Calculated properties

Ir<sub>3</sub>CuN (space group Pm-3m) by vdW-DF-C09 -> D(E) averaged from about 0.2 eV below to about 0.2 eV above E<sub>F</sub> 0.694 states/eV per atom, arithmetic mean of the Voigt and Reuss shear moduli 90.91 GPa, E<sub>VRH</sub> 246.3 GPa, elastic constant C<sub>11</sub> 454.7 GPa, elastic constant C<sub>12</sub> 196.8 GPa, elastic constant C<sub>44</sub> 71.71 GPa
Ti<sub>2</sub>Sb (space group P6<sub>3</sub>/mmc) by HSE03 -> V/N 18 Å³/atom
Pb2MnMoO6 (space group I4/m) by PET-OMat-S (machine-learned potential) (remark: doubtful: it relaxed to a cell whose proportions differ from the given one's by over 8%; without LO-TO splitting) -> maximum zone-center phonon frequency (no LO-TO splitting) 700 cm-1
WMo<sub>3</sub>S<sub>2</sub>Se<sub>6</sub> (space group P3m1) by DFT (r2SCAN) -> calculated smallest direct gap 1.010 eV
Cs2ReF6 (space group P-3m1), -0.75% biaxial strain in the (0001) plane by CHGNet 0.3.0 (machine-learned potential) -> total energy per atom referenced to zero strain 0.212 meV per atom, mean in-plane normal stress in the tension-positive convention -0.229 GPa
Mg<sub>4</sub>Ta<sub>2</sub>Pd<sub>3</sub>Ir<sub>3</sub> (space group P4/mmm) by DFT (PBEsol) (remark: without LO-TO splitting) -> maximum zone-center phonon frequency (no LO-TO splitting) 339 cm-1
MoMnGe (space group P-62m) by DFT (LDA) -> D(E) averaged from about 0.2 eV below to about 0.2 eV above E<sub>F</sub> 0.719 states/eV per atom, spin polarization near the Fermi level 16.37 %, maximum spin magnetic moment on a single atom 1.400 μ_B
Pb2GeI6 (space group R-3m) by rVV10 -> elastic constant C<sub>13</sub> 12.13 GPa, elastic constant C<sub>33</sub> 25.44 GPa, elastic constant C<sub>44</sub> 8.03 GPa, ν (Hill average) 0.299